Within r²SCAN+rVV10, C14H7NaO8 in P-1 is found to have a mean atomic volume of 9.5 Å³/atom.
Within r²SCAN, Pd9Ti2Ge in P4/mmm, No. 123 is found to have a mean atomic volume of 14.8 Å³/atom.
Within r²SCAN, ZrNi2Pt in Cmcm is found to have a mean atomic volume of 14.1 Å³/atom.
Within r²SCAN, beta-Mg24Y5 is found to have a mean atomic volume of 24.6 Å³/atom.
ordered Ba0.5Sr0.5SbAs in Pm, No. 6 was studied in r²SCAN+rVV10, where its mean atomic volume equals 30.4 Å³/atom.
Within r²SCAN, Mg3IrPd2Sn3 in P-62m is found to have a mean atomic volume of 18.4 Å³/atom.
NpSrLi2Br8 in P-1, No. 2 was studied in r²SCAN+U, where its mean atomic volume equals 33.7 Å³/atom.
Within r²SCAN, IrLaAs2 in Cmcm, No. 63 is found to have a mean atomic volume of 21.0 Å³/atom.
Within r²SCAN+U, Cu2Pd3O8 in C2/m is found to have a mean atomic volume of 11.1 Å³/atom.
Within r²SCAN, Zn3Sc in Cmcm, No. 63 is found to have a mean atomic volume of 16.1 Å³/atom.
Within r²SCAN+rVV10, VRhCs2S4 in Fddd, No. 70 is found to have a mean atomic volume of 29.1 Å³/atom.
ThLiRbTe3 in Cmcm, No. 63 was studied in r²SCAN+rVV10, where its mean atomic volume equals 35.4 Å³/atom.
Within r²SCAN+rVV10, LaNaCsCl5 in C2/c, No. 15 is found to have a mean atomic volume of 35.0 Å³/atom.
Within r²SCAN, AuNa3H4 in Pmn21, No. 31 is found to have a mean atomic volume of 14.6 Å³/atom.
Within r²SCAN+rVV10, full-Heusler AuBa2Sb is found to have a mean atomic volume of 34.4 Å³/atom.
Sn2SrSe3 in P-3m1, No. 164 was studied in r²SCAN+rVV10, where its mean atomic volume equals 28.4 Å³/atom.
Within r²SCAN, Ga4In3Ba2Ge in P-4m2, No. 115 is found to have a mean atomic volume of 25.6 Å³/atom.
CaMg30MnO32 in P4/mmm was studied in r²SCAN+U, where its mean atomic volume equals 9.5 Å³/atom.
C20H28CuNa2O26 in C2/m was studied in r²SCAN+rVV10, where its mean atomic volume equals 9.2 Å³/atom.
MnNaCs3Cl6 in R-3c, No. 167 was studied in r²SCAN+U+rVV10, where its mean atomic volume equals 31.1 Å³/atom.
Within r²SCAN+U, CaFe4P4O16 in P-1, No. 2 is found to have a mean atomic volume of 13.6 Å³/atom.
Within r²SCAN+rVV10, HgCdPCl2 in C2/m is found to have a mean atomic volume of 23.5 Å³/atom.
Within r²SCAN+rVV10, GdK3Cl6 in P21/c, No. 14 is found to have a mean atomic volume of 30.3 Å³/atom.
V7Na5O14 in P1, No. 1 was studied in r²SCAN+U, where its mean atomic volume equals 11.1 Å³/atom.